C$_{20}$H$_{18}$O$_2$N$_4$ (C2/m)
functional: G0W0 with the Bethe-Salpeter equation (from r2SCAN)
lowest zero-momentum exciton energy E$_X$ (G0W0/BSE): 2.05 eV
computed excitonic binding energy entering the optical bandgap: 0.56 eV
lowest singlet exciton binding energy based on G0W0 quasiparticle energies: 0.56 eV

α-NbO$_2$
functional: G0W0 with the Bethe-Salpeter equation (from r2SCAN)
lowest zero-momentum exciton energy E$_X$ (G0W0/BSE): 1.13 eV
computed excitonic binding energy entering the optical bandgap: 0.26 eV

SrSiF$_6$·2H$_2$O (C2/m)
functional: G0W0 with the Bethe-Salpeter equation (from r2SCAN)
lowest zero-momentum exciton energy E$_X$ (G0W0/BSE): 9.08 eV
computed excitonic binding energy entering the optical bandgap: 1.73 eV

SrHgSb$_2$O$_7$ (Imma)
functional: G0W0 with the Bethe-Salpeter equation (from r2SCAN)
lowest zero-momentum exciton energy E$_X$ (G0W0/BSE): 3.23 eV
computed excitonic binding energy entering the optical bandgap: 0.22 eV

ilmenite-type CaSnO$_3$
functional: G0W0 with the Bethe-Salpeter equation (from r2SCAN)
lowest zero-momentum exciton energy E$_X$ (G0W0/BSE): 5.33 eV
computed excitonic binding energy entering the optical bandgap: 0.50 eV

LiSi3BO8 (P-1)
functional: G0W0 with the Bethe-Salpeter equation (from r2SCAN)
lowest zero-momentum exciton energy E$_X$ (G0W0/BSE): 8.65 eV
computed excitonic binding energy entering the optical bandgap: 0.91 eV

CaBe(CO3)2 (C2)
functional: G0W0 with the Bethe-Salpeter equation (from r2SCAN)
lowest zero-momentum exciton energy E$_X$ (G0W0/BSE): 7.01 eV
computed excitonic binding energy entering the optical bandgap: 2.13 eV

H$_2$Si$_2$O$_3$ (P321)
functional: G0W0 with the Bethe-Salpeter equation (from r2SCAN)
lowest zero-momentum exciton energy E$_X$ (G0W0/BSE): 8.85 eV
computed excitonic binding energy entering the optical bandgap: 2.22 eV

beta-NaFeO2-type LiInSe$_2$
functional: G0W0 with the Wannier-Mott model (from r2SCAN)
lowest zero-momentum exciton energy E$_X$ (G0W0/BSE): 3.06 eV

BaSbF$_5$ (Pbcm)
functional: G0W0 with the Bethe-Salpeter equation (from r2SCAN)
lowest zero-momentum exciton energy E$_X$ (G0W0/BSE): 7.00 eV
computed excitonic binding energy entering the optical bandgap: 1.21 eV

La2YB3N6 (P-1)
functional: G0W0 with the Bethe-Salpeter equation (from r2SCAN)
lowest zero-momentum exciton energy E$_X$ (G0W0/BSE): 3.62 eV

KNbO$_2$ (P6$_3$/mmc)
functional: G0W0 with the Bethe-Salpeter equation (from r2SCAN)
lowest zero-momentum exciton energy E$_X$ (G0W0/BSE): 2.12 eV
computed excitonic binding energy entering the optical bandgap: 0.16 eV

MgCdSe$_2$ (I-42d)
functional: G0W0 with the Wannier-Mott model (from r2SCAN)
lowest zero-momentum exciton energy E$_X$ (G0W0/BSE): 3.02 eV

C$_{14}$H$_6$N$_6$Se (P1)
functional: G0W0 with the Bethe-Salpeter equation (from r2SCAN)
lowest zero-momentum exciton energy E$_X$ (G0W0/BSE): 1.20 eV
computed excitonic binding energy entering the optical bandgap: 0.58 eV

As2O3 (Cc)
functional: G0W0 with the Bethe-Salpeter equation (from r2SCAN)
lowest zero-momentum exciton energy E$_X$ (G0W0/BSE): 5.47 eV
computed excitonic binding energy entering the optical bandgap: 0.96 eV

Li$_2$GeS$_3$ (Cmc2$_1$)
functional: G0W0 with the Bethe-Salpeter equation (from r2SCAN)
lowest zero-momentum exciton energy E$_X$ (G0W0/BSE): 3.80 eV
computed excitonic binding energy entering the optical bandgap: 0.77 eV

t-ZrO$_2$
functional: G0W0 with the Bethe-Salpeter equation (from r2SCAN)
lowest zero-momentum exciton energy E$_X$ (G0W0/BSE): 5.77 eV
computed excitonic binding energy entering the optical bandgap: 0.42 eV